Calculated properties

formula & space group & theory & remark & result \\
\hline
vacancy-ordered double perovskite Rb2PdBr6 & Fm-3m & HSE06 + SOC & - & intrinsic thermopower at 600 K with a scattering rate proportional to the density of states -989 μV K⁻¹; intrinsic thermopower at 900 K with a scattering rate proportional to the density of states -679 μV K⁻¹ \\
PbSnTe2 (lead tin telluride) & No. 160 & HSE06 + SOC & - & intrinsic thermopower at 900 K with a scattering rate proportional to the density of states 9 μV K⁻¹ \\
ZrCuSiP & P4/nmm & r2SCAN + SOC & The undoped crystal's own electrons and holes change the coefficient by 10 μV/K or more up to 10²¹ per cm³ at 300 K, up to 10²¹ at 600 K and up to 10²¹ at 900 K, and the second set's often at heavier doping and lower temperature too. Those values, of which some even have their sign reversed, hang on the overlap, and on giving electrons and holes the same relaxation time. r2SCAN can close a real gap. HSE06 gives these bands no gap & intrinsic thermopower at 300 K with a scattering rate proportional to the density of states 3 μV K⁻¹; intrinsic thermopower at 600 K with a scattering rate proportional to the density of states 5 μV K⁻¹; intrinsic thermopower at 900 K with a scattering rate proportional to the density of states 5 μV K⁻¹ \\
Ba4Bi2O (barium bismuth oxide) & No. 107 & r2SCAN + SOC & The undoped crystal's own electrons and holes change the coefficient by 10 μV/K or more up to 10¹⁸ per cm³ at 600 K and up to 10¹⁹ at 900 K, and the second set's often at heavier doping and lower temperature too. Those values hang on the gap, and on giving electrons and holes the same relaxation time. r2SCAN usually makes a gap too narrow. HSE06 gives these bands a gap of 0.49 eV & intrinsic thermopower at 300 K with a scattering rate proportional to the density of states 19 μV K⁻¹; intrinsic thermopower at 600 K with a scattering rate proportional to the density of states 8 μV K⁻¹ \\